formula & symmetry & method & remark & E$_{form}$ [eV atom⁻¹] \\
\hline
ZnIn$_{2}$MgF$_{6}$ & Fm$\bar{3}$m, #225 & HSE06 & doubtful: it includes the strain energy of another functional's geometry & -2.47 \\
MoTiSi & Ima2, #46 & PET-MAD-S 1.6 (machine-learned potential) & - & -0.60 \\
TiCaF$_{6}$ & Fm$\bar{3}$m, #225 & TM & - & -3.67 \\
Sc3In3Ga2N8 & P2/m & PET-OMat-S+D3(BJ) (machine-learned potential) & - & -0.74 \\
Nb$_{2}$CuS$_{6}$ & P$\bar{1}$, #2 & MACE-MPA-0 (machine-learned potential) & - & -0.53 \\
Bi$_{2}$Ba$_{5}$OTe & P4/mmm, #123 & PBEsol+D3(BJ) & doubtful: it includes the strain energy of another functional's geometry & -1.53 \\
Cd$_{2}$ZnRh$_{6}$Ba$_{3}$ & C2/m, #12 & r2SCAN & - & -0.27 \\
CdAg$_{2}$GeTe$_{4}$ & I$\bar{4}$2m, #121 & MACE-MPA-0 (machine-learned potential) & - & -0.21 \\
GaAsSSe$_{3}$ & P1, #1 & r2SCAN & - & -0.30 \\
GaInBP$_{3}$ & P3m1, #156 & PBEsol & - & -0.02 \\
Cu2CdGeS2Se2 & Fmm2 & PET-MAD-S 1.6 (machine-learned potential) & - & -0.48 \\
VTa$_{2}$CN$_{2}$ & Pm, #6 & r2SCAN+SOC & - & -0.90 \\